DFT results

crystal	system	theory	remark	result
interstitial H in amorphous Ga-Zn oxide (Ga:Zn = 1:5)	150-atom sample no. 3	HSE06 + transition-state theory with r²SCAN prefactors	a learned potential made the glass; the activation energy is too high, to judge by measurements	log10 of the effective defect diffusivity in cm²/s at 100 °C, Fermi level at the conduction band minimum, including trapping at charge -1 -14.5; log10 of the effective defect diffusivity in cm²/s at 200 °C, Fermi level at the conduction band minimum, including trapping at charge -1 -11.7; log10 of the effective defect diffusivity in cm²/s at 300 °C, Fermi level at the conduction band minimum, including trapping at charge -1 -10.0; log10 of the effective defect diffusivity in cm²/s at 400 °C, Fermi level at the conduction band minimum, including trapping at charge -1 -8.8
an O vacancy in amorphous Ga-Zn oxide (Ga:Zn = 2:1)	168-atom sample no. 6	r²SCAN + transition-state theory	a learned potential made the glass; not checked against measurements	log10(D [cm²/s]) (q = +2, T = 100 °C) -15.9; log10(D [cm²/s]) (q = +2, T = 200 °C) -12.9; log10(D [cm²/s]) (q = +2, T = 300 °C) -11.0; log10(D [cm²/s]) (q = +2, T = 400 °C) -9.7
oxygen vacancy (V_O) in amorphous indium gallium zinc oxide with In:Ga:Zn = 3:1:2	sample mean	HSE06 (relaxed in HSE06) + transition-state theory with r²SCAN prefactors	a learned potential made the glass; not checked against measurements	log10(D [cm²/s]) (q = +2, T = 100 °C) -20.8; log10(D [cm²/s]) (q = +2, T = 200 °C) -16.7; log10(D [cm²/s]) (q = +2, T = 300 °C) -13.9; log10(D [cm²/s]) (q = +2, T = 400 °C) -12.1
interstitial H in amorphous In-Ga oxide (In:Ga = 1:1)	180-atom sample no. 4	r²SCAN + transition-state theory	a learned potential made the glass; the activation energy is too high, to judge by measurements	log10(D [cm²/s]) (q = +1, T = 100 °C) -18.0; log10(D [cm²/s]) (q = +1, T = 200 °C) -14.5; log10(D [cm²/s]) (q = +1, T = 300 °C) -12.2; log10(D [cm²/s]) (q = +1, T = 400 °C) -10.7